Calculated properties

Calculations on the Sn_Sb defect (13-fold site) in tetragonal Co3Ag3Sb2 [P4mm] (12.5% Sn substitution) with r²SCAN yield a DOS within ~0.4 eV of EF of 0.535 states/eV per atom, a spin polarization around the Fermi energy of -48.51 %, a net spin magnetization integrated over the cell of 19.36 Bohr magnetons and a largest local spin magnetic moment μ_spin of 2.049 Bohr magnetons.
With PW91, we obtain for cubic Mo6GaAl [Pm-3] a DOS within ~0.4 eV of EF of 0.440 states/eV per atom.
Calculations on the Zr_Ti defect in orthorhombic Hf3TiC4 [Cmmm] (substitution level 1/4) with AM05 yield a DOS within ~0.4 eV of EF of 0.154 states/eV per atom.
Calculations on vacancy-ordered double perovskite Rb2WCl6 [Fm-3m] with PBEsol (remark: doubtful: the average over energy may be far from the value at the Fermi level itself, and can even change the other way) yield a DOS within ~0.4 eV of EF of 0.749 states/eV per atom.